Simulation summary

Ba₃Lu₂S₆ in I4/mmm by DFT (PBEsol) → strong-absorption onset (α = 10 μm⁻¹) 2.893 eV, reflectance at 589 nm 22.75 %, 589 nm refractive index 2.821, Im(ñ) at 589 nm 0.086, 193 nm refractive index 2.088, Im(ñ) at 193 nm 1.531
Pb₂HgO₂Cl₂ in C2/m, +2.4% equibiaxial strain in (010), other strain components zero by hybrid DFT (HSE06) → strong-absorption onset (α = 10 μm⁻¹) 4.079 eV, reflectance at 589 nm 14.54 %, 589 nm refractive index 2.232, Im(ñ) at 589 nm 0.000, 193 nm refractive index 2.199, Im(ñ) at 193 nm 1.293
BaCdGeS₄ in P2₁/m by DFT (PBEsol) → strong-absorption onset (α = 10 μm⁻¹) 3.045 eV, reflectance at 589 nm 23.42 %, 589 nm refractive index 2.875, Im(ñ) at 589 nm 0.034, 193 nm refractive index 2.104, Im(ñ) at 193 nm 2.172
Hg3BeS2Se2 in Cmm2 by TM → strong-absorption onset (α = 10 μm⁻¹) 1.928 eV, reflectance at 589 nm 34.00 %, 589 nm refractive index 3.622, Im(ñ) at 589 nm 0.767, 193 nm refractive index 2.167, Im(ñ) at 193 nm 1.456
SrCrO4 in Pnma, on the lattice of BaCrO4 by DFT (r2SCAN) → strong-absorption onset (α = 10 μm⁻¹) 2.914 eV, reflectance at 589 nm 16.34 %, 589 nm refractive index 2.357, Im(ñ) at 589 nm 0.000, 193 nm refractive index 2.300, Im(ñ) at 193 nm 1.332; vs expt.: unstrained SrCrO4 (P21/c): refractive index = 2.01
Sc₃AlIn₂F₁₄ in Imm2 by N12-SX → strong-absorption onset (α = 10 μm⁻¹) 5.592 eV, reflectance at 589 nm 6.217 %, 589 nm refractive index 1.664, Im(ñ) at 589 nm 0.000, 193 nm refractive index 2.170, Im(ñ) at 193 nm 0.789
KMgBiCl₆ in P312, under 3 GPa pressure by DD-RSH-CAM → strong-absorption onset (α = 10 μm⁻¹) 6.333 eV, reflectance at 589 nm 8.200 %, 589 nm refractive index 1.802, Im(ñ) at 589 nm 0.000, 193 nm refractive index 2.782, Im(ñ) at 193 nm 0.295
CaWS4 in I41/a by DFT (PBEsol) → strong-absorption onset (α = 10 μm⁻¹) 1.707 eV, reflectance at 589 nm 37.29 %, 589 nm refractive index 3.651, Im(ñ) at 589 nm 1.287, 193 nm refractive index 1.353, Im(ñ) at 193 nm 1.552
YInCl₆ in C2 by r2SCAN+D3(BJ) → strong-absorption onset (α = 10 μm⁻¹) 4.606 eV, reflectance at 589 nm 9.100 %, 589 nm refractive index 1.864, Im(ñ) at 589 nm 0.000, 193 nm refractive index 2.256, Im(ñ) at 193 nm 0.645
α-TeO₂ in P4₁2₁2, (001) biaxial strain, ε = +2% by DFT (PBEsol) → strong-absorption onset (α = 10 μm⁻¹) 3.037 eV, reflectance at 589 nm 22.14 %, 589 nm refractive index 2.777, Im(ñ) at 589 nm 0.000, 193 nm refractive index 2.019, Im(ñ) at 193 nm 1.579; vs expt.: unstrained TeO2 (P41212): refractive index = 2.27 (at 633 nm)
ordered In₀.₅Ga₀.₅BAs₂ in Cm, under 5 GPa pressure by r2SCANh → strong-absorption onset (α = 10 μm⁻¹) 2.840 eV, reflectance at 589 nm 31.55 %, 589 nm refractive index 3.557, Im(ñ) at 589 nm 0.148, 193 nm refractive index 2.233, Im(ñ) at 193 nm 3.074
orthorhombic-II HfO₂, +1% uniaxial strain parallel to [010] by DFT (r2SCAN) → strong-absorption onset (α = 10 μm⁻¹) 5.667 eV, reflectance at 589 nm 15.79 %, 589 nm refractive index 2.319, Im(ñ) at 589 nm 0.000, 193 nm refractive index 3.282, Im(ñ) at 193 nm 0.580; vs expt.: unstrained HfO2 (phase not stated): refractive index = 1.95 (infrared)
SnGe2SiS8 in P-4 by hybrid DFT (HSE06) → strong-absorption onset (α = 10 μm⁻¹) 3.830 eV, reflectance at 589 nm 19.24 %, 589 nm refractive index 2.563, Im(ñ) at 589 nm 0.000, 193 nm refractive index 2.804, Im(ñ) at 193 nm 1.983
lithium niobate-type ZnGeO₃, (112̄0) biaxial strain, ε = -2.4% by DFT (PBEsol) → strong-absorption onset (α = 10 μm⁻¹) 3.755 eV, reflectance at 589 nm 14.95 %, 589 nm refractive index 2.261, Im(ñ) at 589 nm 0.010, 193 nm refractive index 2.312, Im(ñ) at 193 nm 0.680
Tl2SnSeTe in P21/m by DFT (r2SCAN) (remark: doubtful) → strong-absorption onset (α = 10 μm⁻¹) 1.264 eV
AlAsSiS in P3m1, (0001) biaxial strain, ε = +1% by rMGGAC → strong-absorption onset (α = 10 μm⁻¹) 3.161 eV, reflectance at 589 nm 22.54 %, 589 nm refractive index 2.808, Im(ñ) at 589 nm 0.000, 193 nm refractive index 2.187, Im(ñ) at 193 nm 1.731
chalcopyrite AgGaSe₂ by DFT (PBEsol) → strong-absorption onset (α = 10 μm⁻¹) 1.776 eV, reflectance at 589 nm 35.29 %, 589 nm refractive index 3.606, 193 nm refractive index 1.845, Im(ñ) at 193 nm 2.123; vs expt.: refractive index = 2.57 (chalcopyrite)
MgPb₃Se₃Te in Pmm2 by DFT (PBEsol) → strong-absorption onset (α = 10 μm⁻¹) 1.342 eV, reflectance at 589 nm 55.61 %, 589 nm refractive index 5.766, Im(ñ) at 589 nm 2.486, 193 nm refractive index 1.371, Im(ñ) at 193 nm 1.720
LiLuH4 in I41/a by DFT (PBEsol) → strong-absorption onset (α = 10 μm⁻¹) 2.853 eV, reflectance at 589 nm 18.35 %, 589 nm refractive index 2.499, Im(ñ) at 589 nm 0.000, 193 nm refractive index 2.079, Im(ñ) at 193 nm 1.292
Al6NP4As in P3m1, at 2 GPa by M06-SX → strong-absorption onset (α = 10 μm⁻¹) 4.167 eV, reflectance at 589 nm 23.12 %, 589 nm refractive index 2.852, Im(ñ) at 589 nm 0.037, 193 nm refractive index 2.236, Im(ñ) at 193 nm 3.079
NdBiO₂Te in P2₁/m by DFT (PBEsol) → strong-absorption onset (α = 10 μm⁻¹) 1.946 eV, reflectance at 589 nm 32.40 %, 589 nm refractive index 3.558, Im(ñ) at 589 nm 0.528, 193 nm refractive index 1.669, Im(ñ) at 193 nm 1.797
Na₂GeSSe₂ in Cmc2₁, using the Ag₂GeSSe₂ cell parameters by DFT (PBEsol) → strong-absorption onset (α = 10 μm⁻¹) 2.197 eV, reflectance at 589 nm 25.89 %, 589 nm refractive index 3.047, Im(ñ) at 589 nm 0.260, 193 nm refractive index 2.095, Im(ñ) at 193 nm 1.478
Cd3ZnS4 in R-3m by SCAN+rVV10 → strong-absorption onset (α = 10 μm⁻¹) 2.835 eV, reflectance at 589 nm 27.53 %, 589 nm refractive index 3.207, Im(ñ) at 589 nm 0.041, 193 nm refractive index 1.672, Im(ñ) at 193 nm 1.950
BaCaAl4O8 in Pm, -1.5% biaxial strain in the (100) plane by DFT (r2SCAN) → strong-absorption onset (α = 10 μm⁻¹) 5.904 eV, reflectance at 589 nm 8.427 %, 589 nm refractive index 1.818, Im(ñ) at 589 nm 0.000, 193 nm refractive index 2.132, Im(ñ) at 193 nm 0.255
ordered BeZnS₀.₅Te₁.₅ in Pmm2, under 2 GPa pressure by mBJ → strong-absorption onset (α = 10 μm⁻¹) 3.665 eV, reflectance at 589 nm 21.32 %, 589 nm refractive index 2.716, Im(ñ) at 589 nm 0.000, 193 nm refractive index 2.174, Im(ñ) at 193 nm 2.346
Lu₂S₃ in R3̄m by r2SCAN+D3(BJ) → strong-absorption onset (α = 10 μm⁻¹) 3.293 eV, reflectance at 589 nm 19.92 %, 589 nm refractive index 2.612, Im(ñ) at 589 nm 0.000, 193 nm refractive index 2.207, Im(ñ) at 193 nm 1.500
LaAlTiO₅ in C2/c by DD-r2SCANH → strong-absorption onset (α = 10 μm⁻¹) 6.854 eV, reflectance at 589 nm 9.788 %, 589 nm refractive index 1.911, Im(ñ) at 589 nm 0.000, 193 nm refractive index 2.384, Im(ñ) at 193 nm 0.076
La2AlGaO6 in R-3 by GW (G₀W₀@PBE) → strong-absorption onset (α = 10 μm⁻¹) 7.025 eV, reflectance at 589 nm 11.02 %, 589 nm refractive index 1.994, Im(ñ) at 589 nm 0.000, 193 nm refractive index 2.417, Im(ñ) at 193 nm 0.000
Mg₂C₃ in Pnnm, under 12 GPa pressure by r2SCAN+rVV10 → strong-absorption onset (α = 10 μm⁻¹) 3.370 eV, reflectance at 589 nm 20.87 %, 589 nm refractive index 2.682, Im(ñ) at 589 nm 0.000, 193 nm refractive index 1.041, Im(ñ) at 193 nm 1.007
Sc₂ZnGeO₅ in P3m1 by rev-vdW-DF2 → strong-absorption onset (α = 10 μm⁻¹) 2.774 eV, reflectance at 589 nm 22.25 %, 589 nm refractive index 2.786, Im(ñ) at 589 nm 0.005, 193 nm refractive index 2.173, Im(ñ) at 193 nm 1.926
Na₂TaVS₄ in P6̄2m by r2SCANh → strong-absorption onset (α = 10 μm⁻¹) 1.727 eV, reflectance at 589 nm 42.59 %, 589 nm refractive index 4.107, Im(ñ) at 589 nm 1.592, 193 nm refractive index 2.236, Im(ñ) at 193 nm 1.571
ordered Si₀.₅Ge₀.₅O₂ in I4̄ by GW (G₀W₀@HSE06) → strong-absorption onset (α = 10 μm⁻¹) 9.755 eV, reflectance at 589 nm 3.404 %, 589 nm refractive index 1.452, Im(ñ) at 589 nm 0.000, 193 nm refractive index 1.528, Im(ñ) at 193 nm 0.000